Simulation summary

| Compound | Theory | Result |
|---|---|---|
| Cd knocked out of GaP at −1% strain | VASP (LDA) | displacement threshold energy 9.94 eV; electron threshold energy for knock-on displacement 373 keV; Frenkel pair energy 4.50 eV; barrier height for the return path 0.411 eV |
| In knocked out of AlAs at +2% strain | VASP (LDA) | displacement threshold energy 10.1 eV; electron threshold energy for knock-on displacement 385 keV; Frenkel pair energy 5.25 eV; barrier height for the return path 0.317 eV |
| Tl knocked out of InP at −1.72% strain | VASP (LDA) | displacement threshold energy 11.1 eV; Frenkel pair energy 4.78 eV; barrier height for the return path 0.414 eV; relaxation volume Ω$_{rel}$ of the pair -14.2 Å³ |
| GaAs (Hg knock-on, strain −2.5%) | VASP (LDA) | displacement threshold energy 10.0 eV; electron threshold energy for knock-on displacement 583 keV; barrier height for the return path 0.237 eV; relaxation volume Ω$_{rel}$ of the pair -10.7 Å³ |
| Hg knocked out of InAs at −2% strain | VASP (LDA) | displacement threshold energy 7.22 eV; electron threshold energy for knock-on displacement 456 keV; barrier height for the return path 0.333 eV; relaxation volume Ω$_{rel}$ of the pair -19.8 Å³ |
| InSb (Tl knock-on, strain −1%) | VASP (LDA) | displacement threshold energy 6.62 eV; electron threshold energy for knock-on displacement 433 keV; Frenkel pair energy 2.18 eV; barrier height for the return path 0.736 eV |
| GaAs (Tl knock-on, strain −0.5%) | VASP (LDA) | displacement threshold energy 12.3 eV; electron threshold energy for knock-on displacement 684 keV; Frenkel pair energy 5.05 eV; relaxation volume Ω$_{rel}$ of the pair -3.95 Å³ |
| GaAs (Al knock-on, strain +1%) | PBEsol Born-Oppenheimer dynamics | displacement threshold energy 7.46 eV |
| In displaced from its lattice site in GaN | VASP (LDA) | displacement threshold energy 26.8 eV; electron threshold energy for knock-on displacement 791 keV; barrier height for the return path 0.116 eV; relaxation volume Ω$_{rel}$ of the pair 16.9 Å³ |
| Tl knocked out of AlAs | PBEsol Born-Oppenheimer dynamics | displacement threshold energy 8.49 eV |
| Tl knocked out of GaSb at +2.2% strain | PBEsol Born-Oppenheimer dynamics | displacement threshold energy 5.52 eV |